With HSE06 on r2SCAN geometries, we obtain for an O atom (bonded to 3 In; 3.32 Å from the defect) at an O vacancy holding two H (charge +2; as one H on metal and a hydroxyl; the missing O was bonded to 2 In and 2 Ga; nearest metals Ga at 1.8 Å, In at 2.4 Å, Ga at 2.4 Å, In at 2.4 Å and Ga at 3.4 Å) in amorphous indium gallium oxide with an atomic In:Ga ratio of 3:1 (remark: such values missed their lab check; a learned potential made the glass; the sign means little, as η is near 1) an oxygen-17 quadrupolar coupling C_Q of 4.12 MHz.

With HSE06 on r2SCAN geometries, we obtain for Ta on Si's site at the Si core of the 30° Shockley partial in SiC in F-43m (Burgers vector 1/6⟨112⟩, line along ⟨110⟩, glide plane (111), core structure: glide set, with its core atoms paired along the line, one defect per 12.3 Å of line) (remark: the same calculation in r2SCAN missed its lab check in Si) a segregation energy to the dislocation for charge state +1, sign chosen so that positive means attraction of 0.72 eV.

With ωB97M-V//ωB97X-D3(BJ), we obtain for the gas-phase dissociative ionization e⁻ + Pt(MeCp)Me2(NH2) → PtMe2(NH2)⁺ + MeCp + 2 e⁻ (remark: not checked against measurements) a thermochemical reaction threshold ΔE(0 K) of 9.94 eV.

Calculations on a shorted capacitor of polar (Pca21) Hf0.5Zr0.5O2 (001) between W(110) electrodes (8 cation planes thick, ordered alloy, bcc W strained to fit the film, abrupt single-domain model, polarization counted from cubic fluorite, with Mo in place of the metal of the electrode's first plane at its top interface, polarized away from the top interface) with PBEsol with a finer k-mesh on r2SCAN+rVV10 geometries (remark: the same calculation in HSE06 missed its lab check) yield an electron injection barrier at the electrode from which the polarization points away of 1.38 eV, a Schottky barrier for electrons ΦBn (P toward the contact) of 1.76 eV, a hole injection barrier at the electrode from which the polarization points away of 2.67 eV and a hole barrier height for polarization directed toward the interface of 2.29 eV.

Calculations on a C atom (in C5H14OSbSeSi; bonded to 2 H, O and C) of the adsorbed product of the step O-Sb(OEt)2* + Se(SiMe3)2 → O-Sb(OEt)(Se(SiMe3))* + SiMe3(OEt) (earlier: Sb(OEt)3 binds at O-H and loses OEt as EtOH) on hydroxylated α-cristobalite SiO2(101) (single silanols, 4.9 OH/nm²) (adsorbate coverage of 0.61 per nm²) with PBEsol ΔSCF on r2SCAN+rVV10 geometries (remark: not checked against measurements; the product may have lower forms; less sure, as electrons probably drifted into a level that the hole pulls down) yield a core-level C 1s binding-energy shift (relative to C bonded to 2 H, O and C in gaseous Sb(OEt)3) of 0.06 eV.

With DD-PBE0 on HSE06 geometries, we obtain for Zn at the Al position neighboring Ti at the Al position (Zn_Al–Ti_Al) in aluminum nitride (AlN) (charge -1, spin 1/2, about Cs symmetry, nucleus: Al with 4 N at 1.84 to 1.90 Å, 3.12 Å from the atom with the most spin, mean of 2 alike) (remark: the isotropic part lacks core polarization) an isotropic hyperfine parameter a for ²⁷Al of 6.18 MHz and a ²⁷Al anisotropic hyperfine constant b (A∥ = a + 2b) of 0.87 MHz.

Calculations on a surface O atom (bonded to 2 H and Ti; donating an H bond to O; 0.4 Å above the adsorbate-free surface's top heavy atom) beside reacted MeSO3H (split into CH3O3S (on Ti) and H (on O)) on hydroxylated anatase TiO2(001), with 4.7 terminal OH per nm² (coverage 0.78 per nm²) with PBEsol ΔSCF on r2SCAN+rVV10 geometries (remark: its lab check passed, but had no case like this; the real surface's full reconstruction is left out; other products may be lower) yield a BE(O 1s) relative to E_vac of the surface prior to adsorption (single-line experimental calibration) of 539.10 eV and an O 1s BE shift from the substrate signal of 3.41 eV.

Calculations on the reaction Al(N(CH3)2)(CH3)2* → Al(N(CH3)2)(CH3)* + CH3* on Al-terminated D023-ZrAl3(110) with harmonic transition-state theory on optB88-vdW//rev-vdW-DF2 (remark: the same calculation in rev-vdW-DF2 missed its lab check on barriers; no saddle, as the path falls straight to the products) yield a base-10 logarithm of the forward reaction rate constant in s⁻¹ at 200 °C of 13.0, a base-10 logarithm of the forward reaction rate constant in s⁻¹ at 300 °C of 13.1, a base-10 logarithm of the forward reaction rate constant in s⁻¹ at 400 °C of 13.1, a log10 of the site-normalized backward rate constant in s⁻¹ at unit coverages, 300 °C of 10.2 and a log10 of the reactive sticking probability at 300 °C of 0.0.

Calculations on the reaction Nb-O + NH3 → Nb-NH2 + H-O of one molecule with one Nb-O bond in amorphous-phase Nb2O5 (one scissile bond of 3.39 Å selected for a low-lying transition state, with 5 O around the target Nb and 2 Nb around the leaving O, whose other bonds are at 113° and 134° to it) with transition-state theory on r2SCAN+rVV10 (remark: not checked against measurements; a learned potential made the glass; other bonds change too; includes the molecule's move from another atom, where it may react more easily; the attacked bond doesn't fully break; no tunnelling or back reaction) yield a common logarithm of the preexponential factor A in s⁻¹ (T = 25 °C, zero-point contribution included) of 14.6, a common logarithm of the preexponential factor A in s⁻¹ (T = 400 °C, zero-point contribution included) of 13.6 and a common logarithm of the preexponential factor A in s⁻¹ (T = 900 °C, zero-point contribution included) of 13.3.

Calculations on an O atom (bonded to 1 In, 1 Ga and 2 Zn at 1.89 to 2.14 Å) in amorphous indium gallium zinc oxide with an atomic ratio of In:Ga:Zn = 1:1:4 (pristine structure from quench run 5) with r2SCAN with semicore states (remark: such values missed their lab check; a learned potential made the glass) yield an oxygen-17 quadrupolar coupling C_Q of 3.77 MHz.

Calculations on an O atom (bonded to 2 In and 1 Ga at 1.86 to 2.18 Å) in amorphous indium gallium zinc oxide with an atomic ratio of In:Ga:Zn = 2:1:3 (pristine structure from quench run 7) with LAK on r2SCAN geometries (remark: such values missed their lab check; a learned potential made the glass) yield an oxygen-17 quadrupolar coupling C_Q of 3.70 MHz.

Calculations on the neutral aqueous hydrolysis of Si(OH)3-F at the Si–F bond (associative path, 1 extra explicit water, pure water) with r2SCAN-D4/SMD//B3LYP-D4 (remark: this method missed its lab check; in ωB97M-V/SMD it lies below a neighboring minimum, so is no barrier from that side) yield a ΔG of TS1 for Si-O bond formation at 25 °C with respect to the separate reactants of 32.4 kJ mol⁻¹.

Calculations on Ta on In's site in zinc-blende InP in F-43m (net spin 1 μB at charge +1 and 2 μB at charge 0) with DD-r2SCAN (remark: from an extrapolated curve; such barriers missed their lab check, and real ones can be far lower) yield a classical hole-capture energy barrier from the crossing of the configuration-coordinate curves, initial charge 0 of 1.43 eV.

Calculations on an O atom (bonded to 3 In; 2.70 Å from the defect) at interstitial H (charge +1; as a hydroxyl; nearest metals In at 2.6 Å, In at 2.8 Å, In at 2.9 Å, In at 2.9 Å and In at 3.1 Å) in amorphous indium zinc oxide with an atomic In:Zn ratio of 5:1 with LAK on r2SCAN geometries (remark: such values missed their lab check; a learned potential made the glass) yield an oxygen-17 quadrupolar coupling C_Q of 3.49 MHz.

Calculations on the band of the bend of OH bonded to two Hf (the higher in wavenumber of 2 such; 2 modes per cell) at the reacting site before the step O-H* + ZrCl4 → O-ZrCl3* + HCl on hydroxylated m-HfO2(-111) with 2.3 terminal and 2.3 bridging OH groups per nm² (slab model with a cell area of 1.3 nm²) with r2SCAN+rVV10 (remark: such values missed their lab check in r2SCAN+rVV10) yield a mean harmonic wavenumber weighted by IR intensity of 1083 cm-1 and a harmonic frequency with H replaced by D of 786 cm-1.

Calculations on CNH on Al-terminated NiAl(100) with RPBE//rev-vdW-DF2 (remark: the same calculation in rev-vdW-DF2 missed its lab check) yield a formation energy referenced to gas-phase CH4, NH3 and H2 of 1.64 eV.

With HSE06 on r2SCAN geometries, we obtain for MgZnO2, Pmc2₁ phase, with 6.25% of Zn replaced by W (1.3 × 10^21 cm^-3) (ordered alloy, periodic array of neutral dopants, at the undoped r2SCAN lattice, site symmetry 1, no spin-orbit coupling) (remark: not checked against measurements; another form is close in energy, and other methods may prefer it) a calculated mean energy of the third-lowest majority-spin W d level in the gap (above the valence band edge) of 2.74 eV, a calculated bottom of the third-lowest majority-spin W d level in the gap (above the valence band edge) of 2.73 eV, a calculated top of the third-lowest majority-spin W d level in the gap (above the valence band edge) of 2.74 eV, a filling of the third-lowest majority-spin W d level in the gap of 100 % and a share on W of the third-lowest majority-spin W d level in the gap of 69 %.

Calculations on an O atom (bonded to 2 Ga and 1 Zn; 2.91 Å from the defect) at an O vacancy with one H 2.2 Å away (charge -1; as H on metal; the missing O was bonded to 2 Ga and 1 Zn; the metals nearest to the vacant site are Ga at 1.4 Å, Ga at 1.6 Å, Zn at 2.4 Å, Ga at 2.7 Å and Zn at 3.1 Å) in amorphous gallium zinc oxide with an atomic Ga:Zn ratio of 5:1 with r2SCAN (remark: not checked against measurements; a learned potential made the glass; metals trap two of the electrons; without the cell's charged background, about 0.2 eV higher per unit of positive charge; with the core hole its sign may differ) yield an O 1s XPS binding energy shift (initial-state approximation) referenced to the mean of all O sites in the defect-free film of 0.13 eV and an initial-state chemical shift of the O 1s XPS binding energy from the same atom's defect-free value of -0.14 eV.

Calculations on cubic niobium monocarbide (NbC) in Fm-3m (under uniaxial tension along [111], all other stress components relaxed) with r2SCAN yield an elastic strain energy per atom under a tensile strain of 1% of 1.6 meV per atom, an elastic strain energy per atom under a tensile strain of 2.5% of 9.9 meV per atom, an elastic strain energy per atom under a tensile strain of 5% of 38.9 meV per atom, an elastic strain energy per atom under a tensile strain of 7.5% of 85.3 meV per atom and an elastic strain energy per atom under a tensile strain of 10% of 147.9 meV per atom.

With HSE06 ΔSCF on r2SCAN+rVV10 geometries, we obtain for a surface Ge atom (bonded to 3 Ge, and to B of the adsorbate; 0.4 Å below the adsorbate-free surface's top heavy atom) beside intact adsorbed BCl3 on clean Ge(100)-p(2×2) surface with asymmetric dimers (adsorbate coverage of 0.78 per nm²) (remark: its lab check passed, but had no case like this; partly dissociated, with a bond stretched by over 18%; a 3p hole stands in for the 3d one; at best metastable, as a reacted form is lower) a BE(Ge 3d5/2) relative to E_vac of the surface prior to adsorption (single-line experimental calibration) of 33.77 eV and a Ge 3d5/2 BE shift from the substrate signal of -0.06 eV.

With r2SCAN + T-matrix and Boltzmann transport, we obtain for interstitial Fe in monoclinic ZrO2 in P21/c (charge +3, 3 unpaired electrons, no free-carrier scattering, 1e20 defects/cm³) (remark: this method missed its lab check on dopants that give free carriers; the defect's scattering is probably a little low; leaves out scattering by the defect's spin or reorientation; the host's anharmonic force constants fit less well than usual) a mean defect-induced phonon scattering rate at 1.5 THz of 5.7 ns⁻¹, a mean defect-induced phonon scattering rate at 2 THz of 16 ns⁻¹, a mean defect-induced phonon scattering rate at 3 THz of 88 ns⁻¹, a mean defect-induced phonon scattering rate at 4 THz of 140 ns⁻¹, a mean defect-induced phonon scattering rate at 6 THz of 180 ns⁻¹ and a mean defect-induced phonon scattering rate at 8 THz of 170 ns⁻¹.

Calculations on the reaction Zn-O + HBr → Zn-Br + H-O of one molecule with one Zn-O bond in amorphous InGaZnO4 (at one 1.92 Å bond picked for a low transition state, with the attacked Zn bonded to 4 O, and the leaving O to 2 Ga and 1 Zn at angles of 122° and 123° to the bond) with PBE0-D3(BJ) on r2SCAN+rVV10 geometries (remark: a learned potential made the glass) yield a calculated gamma-point energy gap of the simulation cell before exposure to the molecule of 3.34 eV.

With transition-state theory with Eckart tunneling on CCSD(T)//ωB97X-D3(BJ), we obtain for the gas-phase protolysis Hf(OH)3Cl + H2O → Hf(OH)4 + HCl (remark: the same calculation in ωB97M-V missed its lab check on rates; its basis overbinds saddles with such heavy atoms, so the barrier is probably too low) a log₁₀[k∞(100 °C)/(cm³ molec⁻¹ s⁻¹)] of -16.8, a log₁₀[k∞(200 °C)/(cm³ molec⁻¹ s⁻¹)] of -16.0, a log₁₀[k∞(300 °C)/(cm³ molec⁻¹ s⁻¹)] of -15.5 and a log₁₀[k∞(400 °C)/(cm³ molec⁻¹ s⁻¹)] of -15.1.

With r2SCAN, we obtain for Hf on Si's site in WSi2 in I4/mmm a partial charge on hafnium from Bader analysis of 1.43 e, a Hf magnetic moment of 0 μB, a relaxation volume of 11.4 Å^3, a nearest Hf–Si separation of 2.66 Å and a nearest Hf–W separation of 2.67 Å.

With r2SCAN, we obtain for Si at the B position neighboring O at the N position (Si_B–O_N) in h-boron nitride (expt. lattice, Q = -2) a QTAIM charge of a single N atom 1.8 Å away from the defect centre of -2.21 e, a Bader charge on a single B atom at 1.9 Å from the defect centre, the lower of 2 distinct values there of 1.04 e, a Bader charge on a single B atom at 1.9 Å from the defect centre, the higher of 2 distinct values there of 2.27 e, a QTAIM charge of a single N atom 2.2 Å away from the defect centre of -2.24 e, a QTAIM charge of a single N atom 2.5 Å away from the defect centre of -2.22 e and a QTAIM charge of a single B atom 2.5 Å away from the defect centre of 2.21 e.

With ωB97X-D3(BJ), we obtain for the gas-phase abstraction Co(Me-amd)2 + H → Co(CH3NC(CH3)NCH2)(Me-amd) + H2 (Me-amd: N,N'-dimethylacetamidinate) (remark: spin-contaminated) a change in entropy from reactants to products at 298 K and 1 bar of 16.1 J/(mol K) and a ΣZPE(products) − ΣZPE(reactants) of -5.7 kJ mol⁻¹.

With RPBE, we obtain for diffusion of the Ga_Co-V_Co complex in alpha-cobalt (path: the lowest for long-range travel) (remark: a rival form or path lies close; this method missed its lab check) an activation energy for migration under hydrostatic strain, volume change -1.5% of 0.987 eV, an activation energy for migration under hydrostatic strain, volume change +1.5% of 0.921 eV, a migration energy at -2% biaxial strain in the (001) plane of 1.041 eV, a migration energy at +2% biaxial strain in the (001) plane of 0.821 eV, a migration energy at -1% strain under uniaxial stress along [100], most favorable orientation of 0.929 eV and a migration energy at +1% strain under uniaxial stress along [100], most favorable orientation of 0.916 eV.

Calculations on an O atom (bonded to As and Ga of the surface) of adsorbed atomic O on bare In0.5Ga0.5As(110) (coverage 0.69 per nm²) with r2SCAN ΔSCF on r2SCAN+rVV10 geometries (remark: not checked against measurements; the alloy is an ordered stand-in; a bond of the surface opens) yield an O 1s XPS peak shift in binding energy, referenced to O with 2 bonded H neighbours in H2O vapour of -5.15 eV, an O 1s binding-energy shift excluding final-state relaxation, relative to O coordinated to 2 H in gaseous H2O of -0.08 eV and an electronic relaxation part of the oxygen 1s XPS shift, referenced to O attached to 2 H in H2O vapour of -5.07 eV.

With optB86b-vdW on r2SCAN geometries, we obtain for Y migration by the vacancy mechanism in Ti2AlC in P63/mmc (on Al's site, paired with a vacancy of Al) (remark: not checked against measurements) a binding energy of the solute–vacancy pair (positive values mean binding) of -0.02 eV.

Calculations on Te at the P position neighboring Si at the Ga position (Te_P–Si_Ga) in gallium(III) phosphide (GaP) (lowest-energy configuration for each charge state) with HSE06 (remark: not checked against measurements) yield a formation energy change ΔE_form of the defect in charge state 0 for a -1.5% hydrostatic change in cell volume of 99 meV, a formation energy change ΔE_form of the defect in charge state 0 for a +1.5% hydrostatic change in cell volume of -99 meV, a change in defect formation energy at -2% biaxial strain in the (001) plane, most favorable orientation, charge state 0 of 141 meV, a change in defect formation energy at +2% biaxial strain in the (001) plane, most favorable orientation, charge state 0 of -160 meV, a strain-induced shift in formation energy for the lowest-energy defect orientation, uniaxial stress along [110], -1% strain, q = 0 of 21 meV and a strain-induced shift in formation energy for the lowest-energy defect orientation, uniaxial stress along [110], +1% strain, q = 0 of -53 meV.

Calculations on rhodium atoms randomly occupying tungsten lattice sites in cubic tungsten (W) in Im-3m (3.0 for every 100 atomic sites of the perfect crystal) with PBEsol yield a Fermi-level DOS per atom of 0.57 states/(eV atom).

Calculations on an In atom (bonded to 6 O; 3.36 Å from the defect) at interstitial H (charge -1; as H on metal; nearest metals In at 1.8 Å, In at 2.1 Å, Zn at 3.0 Å, In at 3.1 Å and In at 3.4 Å) in amorphous In-Ga-Zn oxide (In:Ga:Zn = 4:1:1) with r2SCAN (remark: such values missed their lab check, which had only other elements; a learned potential made the glass; usually not the lowest form at this charge; the sign means little, as η is near 1) yield a C_Q (e²qQ/h) of ¹¹⁵In of 220 MHz and an asymmetry parameter η of the electric field gradient tensor of 0.97.